AlNiAgF6 [No. 163] (at 600 K) was studied in r²SCAN+U, where its lattice thermal conductivity (κ_l) along [100] equals 1.6 W m⁻¹ K⁻¹, its κ_ph ∥ b equals 1.6 W m⁻¹ K⁻¹ and its LTC along the c-axis equals 0.64 W m⁻¹ K⁻¹.
Within HSE06 + spin-orbit coupling, electrons in ferroelectric LiTaO3 [R3c] is found to have a S at carrier concentration 1e+18 cm⁻³ and T = 600 K of -769 μV/K, a S at carrier concentration 1e+19 cm⁻³ and T = 600 K of -570 μV/K, a S at carrier concentration 1e+20 cm⁻³ and T = 600 K of -374 μV/K and a S at carrier concentration 1e+21 cm⁻³ and T = 600 K of -188 μV/K.
Fe2HPO3F2 [No. 62] was studied in r²SCAN+U and HSE06, where its wavenumber ν̃ of the most intense IR line equals 1057 cm-1, its intensity of the strongest IR band equals 853 km/mol, its total infrared intensity equals 3853 km/mol and its max. polar LO freq. equals 2567 cm-1.
ordered W0.75Mo0.25Se2 [No. 187] was studied in r²SCAN+rVV10, where its S11 + S12 at 0 K equals 4.24 1/TPa, its 0 K compliance matrix element S13 equals -0.97 1/TPa and its 0 K compliance matrix element S33 equals 21.7 1/TPa.